DFT results

| formula | space group | theory | calculated bandgap [eV] | experimental value |
|---|---|---|---|---|
| orthorhombic Zn2SiO4 | Cmmm, #65 | PBEsol | 2.0 | Zn2SiO4 (willemite, R-3): band gap = 5.4 eV |